DFT results

We ran PBEsol at r2SCAN's lattice on the S–F complex (S<sub>Si</sub>–F<sub>i</sub>) in diamond cubic elemental silicon (charge state +1, C1 symmetry) and found that its bond length r(F–Si) at the defect centre (64-site cell, one-point Brillouin-zone sampling) is 1.636 Å and its mean S–Si distance over 3 neighbors of the defect S atom in a 64-site cell with one k-point is 2.305 Å.